First-principles data

MgZrZn (space group P4/nmm, No. 129), (001) plane strained biaxially by +3.6% by r2SCAN → out-of-plane strain ε⊥ for the (001) orientation -6.704 %
Rb2Li2OBr2 (space group I4/mmm, No. 139) by r2SCAN → volume per atom 24 Å^3/atom
antiperovskite Sr3SnO, +1.6% [001] uniaxial strain, lateral dimensions fixed by r2SCAN → ⟨dNN⟩ 2.795 angstrom, minimum first-shell coordination distance d_min of O 2.573 angstrom, first-shell O bond distance (max.) 2.614 angstrom
B11 TiAu (space group P4/nmm, No. 129), shear strain of +2.25% between the [110] and [001] directions by r2SCAN → lowest zone-center optical phonon frequency (negative if imaginary) 99.33 1/cm